Computed values

Within r²SCAN+rVV10, the reaction Si-O + CH3OH → Si-OCH3 + H-O of one molecule with one Si-O bond in amorphous Si2N2O network (for one representative 1.61 Å Si–O bond, attacked Si coordinated by 3 O and 1 N, leaving O by 2 Si, Si–O–Si angle 114°) (remark: a learned potential made the glass; the attacked bond doesn't fully break) is found to have a zero-point energy (ZPE) contribution to the transition state energy, referenced to the isolated molecule and the empty glass of 0.07 eV and a ZPE correction to the reaction energy (from the gas-phase molecule and pristine glass) of 0.13 eV.
Within r²SCAN, polar orthorhombic (Pca21) HfO2 with Al on 6.25% of the cation sites and W on 3.12% of the cation sites (stress-free, one quasi-random Hf29Al2WO64 cell, single domain, axis 1 the long one and 3 along the polarization as counted from fluorite) (remark: not checked against measurements) is found to have an elastic stiffness C11 of 253 GPa, an elastic stiffness C22 of 381 GPa, an elastic stiffness C33 of 385 GPa, an elastic stiffness C23 of 114 GPa, an elastic stiffness C13 of 57 GPa and an elastic stiffness C12 of 86 GPa.
Within r²SCAN+rVV10, Rh_5 on fully CH3-terminated Si(111) (one CH3 on each top Si atom) (lowest-energy flat-lying configuration) (remark: an atom lies within the surface; the lowest form lies wholly beneath the top layer; the flat form isn't level) is found to have a shortest Rh-Rh distance in the cluster of 2.75 Å, a d_min to surface Si of 2.28 Å, a Σm_Hirshfeld over the cluster atoms (spin only) of 0.0 μ_B and a cluster–support adhesion energy, E_adh (gas-phase cluster fixed in the adsorbed geometry as reference, positive for binding) of 20.58 eV.
Within r²SCAN+rVV10, HfO2:Nd (Pca2₁, 6.25% cation-site substitution, 1.56% of O sites vacant for charge balance) (biaxially strained (0%) (001) film, single Hf30Nd2O63 SQS, coherent polarization reversal by exchange of the polar and nonpolar spacer layers) (remark: not checked against measurements) is found to have an energy barrier to polarisation reversal, ΔE_b of 55.1 meV per formula unit, an energy of the switched state referenced to the as-built state, dopants staying on the same sites of 25.3 meV per formula unit and a spontaneous polarisation along c, taken as half the switched charge of 48.3 μC/cm2.
Within DD-RSH-CAM, vanadium substituting for titanium in tetragonal TiBaO3 [P4mm] (remark: the perfect host is probably unstable at 0 K; a charge may not be stable; less sure for a partly filled d or f shell; this method missed its lab check) is found to have a (+1/0) defect level above the top of the valence band of 1.95 eV, a (+1/0) defect level below the bottom of the conduction band of 2.37 eV, a (0/-1) defect level above the top of the valence band of 2.36 eV, a (0/-1) defect level below the bottom of the conduction band of 1.96 eV, a (-1/-3) defect level above the top of the valence band of 3.20 eV and a (-1/-3) defect level below the bottom of the conduction band of 1.11 eV.
Within r²SCAN+rVV10//rev-vdW-DF2, the reaction NH3* + O* → NH2* + OH* on the Pt(111) surface (remark: the same calculation in rev-vdW-DF2 missed its lab check; the saddle is mainly another motion than the bond's breaking) is found to have an activation energy E_a (reference: reactants adsorbed separately) of 1.90 eV.
Within RPBE//rev-vdW-DF2, the reaction Ru(C2H5)Cp(CO)2* → Ru(C2H4)Cp(CO)2* + H* on Ru(10-15) precovered with 8.9 O per nm² (1.69 nm² cell) (remark: the layer rearranges into a higher form than its reference, and a lower one may exist; the layer has a lower arrangement that the search missed; the search may have missed a lower arrangement of the layer; further bonds break past the saddle) is found to have a forward activation barrier from the adsorbed reactant of 1.99 eV.
Within ωB97M-V/SMD//B3LYP-D4, the aqueous cleavage of the Si-N bond of Si(OSi(OH)3)(OH)2-NHSiH3 (a cluster model of nitride with silica on it) by H2F3⁻ (3 added explicit waters, c(etchant) = 1 mol/L, along the associative path) (remark: this method missed its lab check) is found to have a relative Gibbs energy of the pre-reactive complex (25 °C, separated reactants as zero) of 14.0 kJ/mol, a Gibbs free energy of the first transition state (Si-F bond formation) relative to the separated reactants at 25 °C of 33.9 kJ/mol, a ΔG_IM relative to the sum of the isolated reactants (adduct intermediate, T = 25 °C) of -28.2 kJ/mol, a Gibbs energy at 25 °C of the second transition state, where the silicon–nitrogen bond breaks, referenced to infinitely separated reactants of -17.0 kJ/mol and a relative Gibbs energy of the post-reaction complex (25 °C, separated reactants as zero) of -58.6 kJ/mol.
Within HSE, H on O's site in a stack of amorphous Al2O3 between Ru(0001) electrodes (8.1 Å from the electrode's outer plane at interface 1, in the amorphous Al2O3, at a site bonded to 3 Al, 10.5×10¹³ per cm²) (remark: one site in one model; includes another atom's leaving its site; the charge is unsure; run without spin) is found to have a charge state at the electrode Fermi level of 1 e.
Within PBEsol on HSE06 geometries, an O vacancy (charge 0; 4.2 Å into the amorphous Al2O3 from the interface; nearest its centre are Al at 1.5 Å, Al at 1.8 Å and Al at 1.9 Å) in a stack of amorphous ZrO2 on amorphous Al2O3 (remark: atoms' shifts narrowly missed their lab check; one small model of the interface) is found to have an initial-state ΔBE(O 1s) due to the defect (avg. of 2 atoms, 2.7 Å from defect center) of -0.14 eV, an initial-state O 1s XPS shift produced by the defect at a single atomic site 2.8 Å from its center of 0.18 eV, an initial-state O 1s XPS shift produced by the defect at a single atomic site 2.9 Å from its center of -0.13 eV, an initial-state contribution to the defect-induced O 1s binding-energy shift ΔE_B of an individual atom 3.1 Å from the defect center (algebraically lower of 2 distinct shifts at that distance) of -0.09 eV, a defect-induced ΔE_B(O 1s) (initial state, one atom 3.1 Å from the defect center, higher of 2 distinct values there) of 0.05 eV and an initial-state ΔBE(Al 2p) due to the defect (avg. of 2 atoms, 3.1 Å from defect center) of 0.00 eV.
the dissociative step Si2H6* → 2 SiH3* on the Si-terminated TaSi2(10-12) slab precovered to 6.5 I nm⁻² (supercell area of 1.53 nm²) was studied in rev-vdW-DF2 (remark: this method missed its lab check on clean surfaces' barriers; the surface itself rearranges; the layer rearranges into a higher form than its reference, and a lower one may exist; the search may have missed a lower arrangement of the layer; any barrier to entering the layer is left out; no saddle, and the path may rise further), where its energy of the highest point on the proposed path relative to the gas-phase reactant equals 1.29 eV.
Cu on Sn's site in rutile SnO2 [P42/mnm] (charge 0, spin 3/2, about C2v symmetry, nucleus: Sn with 6 O at 2.05 to 2.08 Å, 3.69 Å from the atom with the most spin, mean of 4 alike) was studied in DD-PBE0 on HSE06 geometries (remark: the ground state is unsure), where its integrated spin magnetization in the atom's Voronoi volume equals 0.001 electrons.
MoO2Cl2(ads) → MoO2Cl(ads) + Cl(ads) on Mo(110) at a CH3 precoverage of 3.6 nm⁻² (supercell area of 1.12 nm²) was studied in r²SCAN+rVV10//rev-vdW-DF2 (remark: the same calculation in rev-vdW-DF2 missed its lab check on clean surfaces' barriers), where its forward activation barrier from the adsorbed reactant equals 0.54 eV.
A Zn atom (bonded to 3 O and 1 H; to 4 O without the defect; 1.78 Å from the defect) at an O vacancy with one H 2.2 Å away (charge -1; as H on metal; the missing O was bonded to 2 In and 1 Zn; the metals nearest to the vacant site are In at 1.6 Å, In at 1.8 Å, Zn at 2.3 Å, In at 3.2 Å and In at 3.3 Å) in amorphous indium-zinc oxide (1:1 In:Zn) was studied in r²SCAN (remark: such values missed their lab check; a learned potential made the glass; the structure isn't a minimum in HSE06; it may ionize in a larger cell; metals trap two of the electrons, and in HSE06 such forms are almost never as stable as charge +1), where its ⁶⁷Zn C_Q equals 29.8 MHz and its EFG asymmetry parameter η equals 0.62.
Within HSE, the Ca_Ga–Fe_Ga pair in wurtzite GaN (charge +1, spin 5/2, about Cs symmetry, nucleus: Fe with 4 N at 1.83 to 1.94 Å, part of the defect and with the most spin) (remark: transition-metal guests' couplings missed their lab check; the ground state is unsure; the orbital term is left out, and may be large) is found to have an isotropic ⁵⁷Fe hyperfine coupling constant A_iso of -11.0 MHz and an axial component T of the ⁵⁷Fe hyperfine tensor (A∥ = a_iso + 2T) of -1.17 MHz.
A substrate-free layer, 1.43 nm thick, parallel to the (001) plane of Al3Ru2 [I4/mmm] (10 atomic planes, both surfaces ending in Al 1.26 Å above the adjacent Ru plane as cut) was studied in RPBE on rescaled r²SCAN geometries (remark: not checked against measurements), where its energy per atom relative to the bulk crystal at 0 K equals 0.143 eV atom⁻¹ and its excess energy per unit nominal surface area at 0 K equals 1.18 J m-2.
Within r²SCAN, a Zn atom (bonded to 4 O; 3.31 Å from the defect) at an O vacancy holding one H (charge -1; as H on metal; the missing O was bonded to 1 In and 3 Zn; nearest metals Zn at 1.9 Å, Zn at 2.0 Å, Zn at 2.1 Å, In at 2.6 Å and Zn at 3.1 Å) in amorphous In-Zn oxide (In:Zn = 1:5) (remark: such values missed their lab check; a learned potential made the glass; metals trap two of the electrons, and in HSE06 such forms are almost never as stable as charge +1) is found to have a ⁶⁷Zn C_Q of 8.8 MHz and an EFG asymmetry parameter η of 0.73.
Within r²SCAN, Ag_W in a-W2N (mean across local environments, one per site) (remark: not checked against measurements; a learned potential made the glass; only 1 site gave a value; sites were chosen for an easy hop of the host's atom) is found to have a vacancy-hop activation energy relative to W self-diffusion (migration barrier difference minus binding energy) of -1.52 eV.
A surface Hf atom (bonded to 6 O, and to F of the adsorbate; 1.0 Å below the adsorbate-free surface's top heavy atom; Hf-O 2.06 to 2.27 Å, Hf-adsorbate F 1.99 Å; one of 2 alike) beside reacted NF3 (split into NO (with O from the slab, on O) and 3 × F (on Hf)) on hydroxylated m-HfO2(001) at a bridging OH coverage of 7.6 nm⁻² (coverage 0.95 × 10¹⁴ cm⁻²) was studied in r²SCAN on r²SCAN+rVV10 geometries (remark: other products may be lower), where its ground-state Bader charge of Hf equals 2.70 e and its net Bader charge of the core-ionized hafnium atom, core-hole charge included equals 2.86 e.
A surface O atom (bonded to Mo of the adsorbate; 1.0 Å above the adsorbate-free surface's top heavy atom) beside reacted MoF6 (split into F5MoO (with O from the slab, on Zn) and F (on Zn)) on wurtzite ZnO(10-10) face after fluorination to 11.9 F atoms per nm² (coverage 0.75 × 10¹⁴ cm⁻²) was studied in r²SCAN on r²SCAN+rVV10 geometries (remark: the surface is metastable, as it has a lower form; other products may be lower; less sure, as electrons probably drifted into a level that the hole pulls down), where its net Bader charge of the core-ionized oxygen atom, core-hole charge included equals -0.46 e.
The Li_Zn–N_O pair in ZnGaInO4 [P2/m] (ordered cations, at the O site with nearest neighbours 2 Ga + 2 Zn (d_avg = 2.03 Å), spin moment 1 μB in the -1 charge state and 0 μB in the -2 charge state) was studied in HSE (remark: the pair isn't bound at some charges; such values missed their lab check), where its reorganization energy in charge state -1, from the optimized geometry of charge state -2 equals 1.59 eV, its electron–phonon coupling strength (Huang–Rhys factor) in charge state -1, from the geometry of charge state -2 equals 73, its ħΩ (charge -1, -1/-2 configuration coordinate) equals 19 meV, its reorganization energy in charge state -2, from the optimized geometry of charge state -1 equals 1.19 eV, its electron–phonon coupling strength (Huang–Rhys factor) in charge state -2, from the geometry of charge state -1 equals 47 and its ħΩ (charge -2, -1/-2 configuration coordinate) equals 22 meV.
the aqueous species Ge(C6H4NO2)(OH)4⁻ (octahedral, singlet, ligand bound by 1 carboxyl O and 1 ring N; ligand, in any protonation state: picolinate) was studied in ωB97M-V/SMD//B3LYP-D4 with no outer waters, where its ε_HOMO equals -10.054 eV, its E_LUMO (possibly a diffuse state) equals 0.188 eV, its continuum solvation free energy ΔG_solv equals -311.4 kJ/mol and its dipole moment about the center of mass equals 13.83 D.
Within r²SCAN+rVV10 on rescaled rev-vdW-DF2 geometries, inward diffusion of N at the ferromagnetic Ni(111) surface (2.1 N atoms/nm², from its most stable site up to 2.15 Å deep to that 2.15 to 4.3 Å deep) (remark: the same calculation in rev-vdW-DF2 missed its lab check) is found to have a zero-point-exclusive overall barrier height of 2.06 eV.
HfO2:(Al,Mo) in the polar Pca2₁ phase, on 6.25% and 3.12% of cation sites respectively (unstressed, disorder represented by a single Hf29Al2MoO64 quasirandom cell) was studied in LDA (remark: not checked against measurements), where its unit-cell edge length a equals 5.181 Å, its cell length b equals 4.944 Å and its c-axis lattice constant equals 4.978 Å.